Simulation summary

TlGa3P4 (P-43m) | r2SCAN+rVV10 | magnetization M: 0.00 μB per atom
UO2Cl (Cmmm) | r2SCAN+rVV10 | G-modulus: 22 GPa | E: 60 GPa